formula	symmetry	functional	magnetization M [μB/atom]
SrCuScTe₂Se	Cmcm	r2SCAN meta-GGA	0.00
Y₂Os₂Al₂B	I4/mmm	r2SCAN meta-GGA	0.10
CsPdF₅	P2₁	r²SCAN+rVV10	0.00
BeB2O4	P21/m	DFT (PBE)	0.00
Y₄Ge₂BrCl₃	R3m	HSEsol	0.00
MgMn₂Ni₃Sb₃	Imm2	r2SCAN meta-GGA	0.88
Ca2Pd6Ge	Fm-3m	r2SCAN meta-GGA	0.00
LaCo₃	R3̄m	r2SCAN meta-GGA	0.00
K₂COS₂·2H₂O	P1	r2SCAN meta-GGA	0.00
AgCuFeF6	C2	r2SCAN meta-GGA	0.44
GdHTe	P6̄m2	r2SCAN meta-GGA	0.00
SiH₂Br₂	Cmc2₁	r²SCAN+D4	0.00